First-principles data

| Crystal | Case | Functional | Remark | Length of the shortest oxygen–aluminum bond [Å] | Length of the longest oxygen–aluminum bond [Å] |
|---|---|---|---|---|---|
| amorphous Al2O3 with 7.2 F per nm² | surface O atom (bonded to 3 Al; 2.4 Å below the adsorbate-free surface's top heavy atom) beside intact adsorbed MgCp2, coverage 0.90 per nm² | r²SCAN+rVV10 | one small patch, and a learned potential made the glass; the surface is metastable, as it has a lower form; partly dissociated, with a bond stretched by over 18%; a bond of the surface opens | 1.75 | 2.00 |